With rev-vdW-DF2//r2SCAN+rVV10, we obtain for the reaction SiH4(g) → SiH3* + H* (dissociative adsorption) at neighbouring atoms of two dimers in one row (bare Si and bare Si) on clean Si(001)-2×1 (2.36 nm² cell) (remark: not checked against measurements) an adsorption energy before reaction, E(adsorbed) − E(separated) of -0.39 eV.